Calculated properties

According to LAK ΔSCF on r²SCAN geometries, an In atom (neighbours O at 2.13, 2.19, 2.19, 2.22 and 2.23 Å; H at 1.97 Å; nearest metal Zn at 2.96 Å; 1.97 Å from the defect) at an O vacancy holding one H (charge +1; as H on metal; the missing O was bonded to 4 In; nearest metals In at 2.1 Å, In at 2.2 Å, In at 2.4 Å, In at 2.7 Å and Zn at 3.0 Å) in amorphous indium gallium zinc oxide with an atomic ratio of In:Ga:Zn = 2:1:3 (remark: not checked against measurements; a learned potential made the glass; without the cell's charged background, about 0.2 eV higher per unit of positive charge) has an In 3d chemical shift in binding energy, referenced to the average of all In sites in the defect-free film of -0.24 eV.